First-principles data

We ran r2SCAN+rVV10 on the reaction O-H* + Ru(cymene)(chd) → O-Ru(chd)(cymene·H)* (Ru(cymene)(chd) = (1,3-cyclohexadiene)(p-cymene)ruthenium) at a full inhibitor layer of (dimethylamino)trimethylsilane (bound by SiMe3(NMe2) + H* → SiC3H9* + C2H7N; 2.8 per nm²) on amorphous SiO2 with 4.1 OH/nm² (1.45 nm² cell) (remark: not checked against measurements; from a constrained structure, not a true saddle; includes a rearrangement of the surface; one patch of a glass that a learned potential made; the slab has a lower form) and found that its E_TS − E(separated reactants) is 3.84 eV, its activation energy from the adsorbed state is 4.52 eV and its TS energy on the inhibited surface relative to that on the uninhibited surface, each at its best site is 3.55 eV.